Calculated properties

We ran r2SCAN+rVV10 on Ca4Bi2O(001) with a GaPO4(10-12) overlayer and found that its work of separation is 1.49 J/m², its shortest distance across is 2.09 Å and its interface dipole is 2.68 eV.
We ran r2SCAN+rVV10 on Ge(111) with a GeS2(001) overlayer and found that its work of separation is 0.388 J/m², its shortest distance across is 2.31 Å and its interface dipole is 0.241 eV.